First-principles data

tetragonal MnPd8 (I4/mmm, tetragonal) was studied in DFT-PBEsol, where its mean atomic volume equals 14.4 A^3/atom.